DFT results

Si(001)-2x1:Br, neutral S atom on Si's site, cell cross-section 2.36 nm² parallel to the surface / r2SCAN+rVV10 / mean S–host bond distance at a third-layer site between the dimer rows 2.33 Å / mean S–host bond length in the fourth atomic layer (between the dimer rows) 2.48 Å / mean S–host bond length at a layer-4 site under a dimer row 2.43 Å / mean distance from sulfur in the sixth atomic layer to its bonded host neighbours 2.46 Å / mean host–S bond length for substitutional S in the ninth atomic layer 2.46 Å / mean sulfur–host bond length in the top atomic layer without the Br on that site 2.32 Å
clean GaAs(111)A-(2×2) surface, neutral S atom on As's site, cell cross-section 1.66 nm² parallel to the surface / r2SCAN+rVV10 (remark: includes a rearrangement of the surface) / mean length of the S atom's bonds to the host (in the second atomic layer (a fourfold site)) 2.51 Å